La2AgAuSi2 in P-6m2 | DFT-r2SCAN | formation energy -0.8 eV per atom
orthorhombic VTiSi in Pnma | DFT-r2SCAN | plasma frequency 3.35 eV | rms Fermi velocity 3.18 ×10⁵ m/s | resistivity times mean free path 14.8 ×10⁻¹⁶ Ω m² | lowest plasma frequency 2.60 eV | highest plasma frequency 4.15 eV | resistivity times mean free path along best axis 9.62 ×10⁻¹⁶ Ω m²
NaPuO(AsO4) in C2/c | r2SCAN+U | mean Bader charge (Na) 0.91 e | mean Bader charge (Pu) 2.53 e | mean Bader charge (As) 2.84 e | mean Bader charge (O) -1.25 e
monoclinic Sn2Ni2TiZr in Pm | r2SCAN shifted to the HSE06 gap | refractive index at long wavelengths 4.60 | electronic permittivity 21.2 | refractive index at 589 nm 4.63 | birefringence at long wavelengths 0.011 | birefringence at 589 nm 0.201 | onset of direct absorption at 1 per μm 1.18 eV
AgPd5Se8 in F-43m | DFT-r2SCAN | wavelength (dip in reflectance) 500 nm | reflectance (dip in reflectance) 48 %
orthorhombic GaNi9B8 in Cmcm | DFT-r2SCAN | nearest neighbours (B–B) 1.72 Å | nearest neighbours (Ni–B) 2.06 Å | nearest neighbours (Ni–Ga) 2.42 Å
monoclinic In5Sr4Ge2 in P2/m | DFT-r2SCAN | field gradient Vzz (Ge) -5.93 ×10²¹ V/m² | field gradient's asymmetry (Ge) 0.38 | quadrupole coupling size (Ge) 28.1 MHz | highest NQR line (Ge) 4.63 MHz
ScAgAlSn in Pmmm | DFT-r2SCAN | states at Fermi level with spin-orbit coupling 0.31 per eV per atom